| Formula | Space group | Case | Functional | Remark | Result |
|---|---|---|---|---|---|
| ScZrIn | - | (100) film, about 8 Å thick, with Pb for the outermost In | TASK | - | WF 2.58 eV |
| (110) α-MnO₂ surface | - | slab thickness = 13.7 Å | HSE06 hybrid DFT | not the ground state | γ_surf 0.89 J/m2 |
| (112̄0) GaAl₃P₂As₂ surface | P3m1 | slab thickness = 5.9 Å | GGA-PBEsol | - | calculated energy band gap 0.98 eV |
| Hf2Ta2C3 | R3m | neutral Hf interstitial, 28-atom cell, from the pure elements | PET-OMat-S (machine-learned potential) | - | energy of formation 7.92 eV |
| CaAu₁₀Ag₂ | P1̄ | substitutional Zn on the Ag site, 1 out of 4 | GAM | doubtful: it includes the strain energy of another functional's geometry | substitution energy -0.36 eV |
| YCu₃Ga₂ | P6/mmm | substitutional Al on the Ga site, 1 out of 12 | HSE06 hybrid DFT | - | substitution energy -0.07 eV |
| (100) HfCoSi₃ surface | Cmmm | slab thickness = 3.8 Å | SevenNet-l3i5 (machine-learned potential) | - | γ_surf 1.66 J/m2 |
| SbAsSe4 | Cm | - | PET-MAD-S 1.6+D3(BJ) (machine-learned potential) | - | ω_max(Γ) of the simulation cell 266.5 cm⁻¹; enthalpy of mixing ΔH_mix from the C2/m end members AsSe₂ and SbSe₂ 6.318 meV atom⁻¹ |
| Y₂Sc₄Ge₃O₂ | I4/mmm | substitutional Si on the Ge site (9-fold site), Si doping level: 16.7% | TASK | - | density of states within about 0.4 eV of the Fermi energy 0.460 states/eV per atom |
| (001) YNiAl₃ surface | Pnma | slab thickness = 10.6 Å | HSE06 hybrid DFT | - | calculated energy band gap 0.00 eV |
| Ni3In | Pm-3m | Ge substituting for In, 25% Ge | revTPSS | - | density of states within about 0.4 eV of the Fermi energy 0.881 states/eV per atom; spin polarization near EF -29.35 %; total spin moment per cell 2.585 Bohr magnetons; maximum local spin moment 0.232 Bohr magnetons |
| Y₅RuCu₄ | - | (110) film, film thickness ~7 Å | DFT-LDA | - | calculated energy band gap 0.00 eV |
| YFe₂BSi | I4mm | - | HSE12s | - | density of states within about 0.4 eV of the Fermi energy 0.379 states/eV per atom; spin polarization near EF -31.52 %; maximum local spin moment 3.305 Bohr magnetons |
| Hf₂Sn₃S₄Se₆ | P3m1 | neutral interstitial Sn, 45-atom cell, chemical potentials of the pure elements | r2SCAN+D3(BJ) | - | energy of formation 1.04 eV |
| SnC₂N₄ | Pn3̄m | - | PET-MAD-S 1.6 (machine-learned potential) | - | formation enthalpy 0.36 eV per atom |
| CsCl-type LaTl | Pm-3m | (110) surface, 13.9 Å film | HSE06 hybrid DFT | - | calculated energy band gap 0.00 eV |